Calculated properties

With HSE06, we obtain for a-InGaO_x (In:Ga = 1:5) (remark: a learned potential made the glass; this method's gaps are too narrow, to judge by measurements; larger cells give narrower gaps) a calculated gap with tail states of 3.12 eV.
With harmonic transition-state theory on rev-vdW-DF2, we obtain for C2H5(ads) → CH3CH(ads) + H(ads) on the Mo(321) surface (remark: this method missed its lab check on barriers) a log10 of the forward rate constant in s⁻¹ (200 °C) of 5.7, a log10 of the forward rate constant in s⁻¹ (300 °C) of 6.9, a log10 of the forward rate constant in s⁻¹ (400 °C) of 7.7 and a log10 of the backward rate constant in s⁻¹ (300 °C, per site at unit coverages) of 5.4.
With r2SCAN+rVV10, we obtain for the etch step CH3F(g) → CH3 (on 1 O) + F (on 1 Hf) (CH3F breaking its C-F bond) on bare monoclinic HfO2(-111) (1.31 nm² cell) a zero-point correction to the activation barrier (from the adsorbed state) of -0.04 eV, a zero-point correction to the transition-state energy (relative to the separated reactants) of 0.01 eV, a zero-point correction to the adsorption energy before reaction of 0.05 eV and a zero-point correction to the reaction energy (from the separated reactants to the product) of 0.05 eV.
With rev-vdW-DF2, we obtain for WOCl4 on a (2×2)-O overlayer at hcp hollows on Ru(0001), θ_O = 1/4 ML (coverage 0.99 per nm², intact) (remark: not checked against measurements; at best metastable, as a reacted form is lower in r2SCAN+rVV10) an adsorption energy (negative if bound) of -2.61 eV.